At the MN15-L level, Ag substituting for Si in TaSi2 in P3212 (1 in 18) shows a N(E) within ~0.4 eV of E$_F$ of 0.260 states/eV per atom.
According to SG4, orthorhombic Zn$_4$HgCdMg$_2$Te$_8$ in #38 has a formation enthalpy of -0.40 eV atom⁻¹.
At the DFT-PBEsol level, Sn substituting for Pt in L12 Fe3Pt in Pm-3m (1 in 8) shows an a-axis length of 3.677 Å, a mean dopant–neighbour distance over the 12 closest atoms of 2.633 Å and a relative change in volume per atom of 0.290 %.
At the DFT (LDA) level, WRhAl2 in Cmmm shows a N(E) within ~0.4 eV of E$_F$ of 0.556 states/eV per atom.